DFT results

When Nb on the Ta site in Ta2RhAl3 (P6_3/mmc) (1 in 12) is calculated with HSE06, the substitution energy is -0.1 eV.
When a neutral Mo-on-Hf antisite defect in HfMoO4 (I4_1/amd) (24-atom cell, from the pure elements) is calculated with HSE06, the E_form is 5.1 eV.